PET-OMat-S (machine-learned potential) gives neutral Sn(Pd) (12-fold site) in Ge1 Pd5 Sn1 (P4/mmm, tetragonal) (28-atom cell, from the pure elements) a defect formation energy of 1.37 eV.
DFT (r2SCAN) predicts that a neutral In-on-Sb antisite (site 1 of 2) in In2PSb (P1) (32-atom cell) has a mean outward displacement of first-shell atoms from the defect site of -0.015 Å and a largest displacement magnitude among host-lattice atoms of 0.314 Å.
MACE-MPA-0 (machine-learned potential) gives Ti4PdS8 (I-4m2) a formation energy of -1.18 eV/atom.
rev-vdW-DF2 predicts that the (100) surface of Ba2TaS2Se2 (I4/mmm) (9.5 Å film) has a density of electronic states g(E) within roughly 0.2 eV on either side of the Fermi level of 0.342 states/eV per atom.
DFT (r2SCAN) gives the (010) surface of Cd3HgS3Se (Cm) (6.3 Å film) an IP of 6.15 eV.
HISS predicts that a (11-20)-oriented surface of Cd2 Se3 Zn1 (P3m1, trigonal) (10.5 Å film) has an IP of 6.55 eV.
DFT (r2SCAN) gives Pd9 Te1 Y2 (P4/mmm, tetragonal) a lattice constant a of 4.079 Å and a c of 12.26 Å.
DFT (r2SCAN) gives Sb(Te) (site 1 of 3) in Cd6 S1 Te5 (C222, orthorhombic) (1 in 20) a calculated max. energy gap near EF of 0.679 eV and a calculated E_gap (HOMO-LUMO) of 0.192 eV.
DFT (r2SCAN) gives a (100)-oriented surface of P1 Sc1 Sr1 (P4/nmm, tetragonal) (16.6 Å film) an E_surf of 0.84 J m⁻².
DFT (PBEsol) gives a (11-20)-oriented surface of Co1 Ni3 Pt1 (R3m, rhombohedral) (6.4 Å film) an E_surf of 2.39 J m⁻².
mBEEF gives Al5 Ti4 (I4/mmm, tetragonal) a density of electronic states g(E) within roughly 0.4 eV on either side of the Fermi level of 0.730 states/eV per atom.
SCAN+rVV10 predicts that Bi(Cu) in orthorhombic copper germanate (Pmma, orthorhombic) (1 in 6) (remark: not the ground state) has a net spin magnetisation per cell of 4 μB and a maximum local spin moment of 0.664 μB.